We ran PBEsol ΔSCF on r²SCAN geometries on an O atom (bonded to 4 Al at 1.78 to 2.16 Å; 5.2 Å into the amorphous Al2O3 from the electrode's outer plane) in a stack of amorphous Al2O3 capacitor with TaN(001) electrodes (remark: atoms' shifts narrowly missed their lab check; one small model of the interface; the stack has a lower, rebuilt form; the oxide's binding energies are probably too high) and found that its O 1s XPS peak position in binding energy (E_F = 0, calibrated to one measured peak) is 533.14 eV.
When substitutional oxygen on the antimony site in ordered AlSb0.5As0.5 [P-4m2, tetragonal] (ordered phase of the alloy, optimal growth conditions for incorporation, chemical potentials of -5.61 eV (O) and -0.48 eV (Sb) relative to their elemental references) is calculated with r²SCAN+rVV10 with HSE06 band edges (remark: not checked against measurements), the defect formation energy at the valence band maximum (q = +1) is 2.38 eV, the defect formation energy at the valence band maximum (q = 0) is 3.04 eV, the defect formation energy at the valence band maximum (q = -1) is 3.41 eV and the E_form (E_F at midgap) is 2.75 eV.
We ran RPBE//r²SCAN+rVV10 on the reaction Hf* + 4 F* + 4 SiH4(g) → Hf vacancy + HfH4(g) + 4 SiH3F(g) at a top Hf atom (originally bonded to 6 F) on HfF4(-111) (1.78 nm² cell) (remark: r2SCAN+rVV10 missed its lab check on which materials etch) and found that its overall reaction energy per atom removed is 6.20 eV.
When an H-decorated regular Ge-Ge bond near the GeO2/Ge(001) interface (z = 1.1 Å into Ge, with z = 0 at interface 1) is calculated with r²SCAN (remark: one site in one model; shallow levels aren't counted; the passivant doesn't stay bonded at the defect; the defect moves or rebonds away from this site; includes a wider rearrangement of the stack), the stable charge state at the Ge VBM is 1 e and the q(E_F = E_C), Ge is -1 e.